## TiTaC2 (R-3m), +3.6% shear strain between [11-20] and [0001]
SevenNet-l3i5 (machine-learned potential) results
energy relative to the unstrained cell: 8.673 meV/atom
shear stress: 7.196 GPa

## HfTa2MoC4 (R3m), +3% uniaxial strain along [1-100], other dimensions held
MACE-MPA-0 (machine-learned potential) results
energy relative to the unstrained cell: 17.51 meV/atom
uniaxial stress, positive in tension: 16.00 GPa

## orthorhombic BTO, +2.4% biaxial strain in the (100) plane
SevenNet-l3i5 (machine-learned potential) results
energy relative to the unstrained cell: 4.515 meV/atom
mean in-plane stress, positive in tension: 2.046 GPa

## cotunnite hafnia, -2.25% biaxial strain in the (100) plane
PET-MAD-S 1.6 (machine-learned potential) results
energy relative to the unstrained cell: 14.72 meV/atom
mean in-plane stress, positive in tension: -11.32 GPa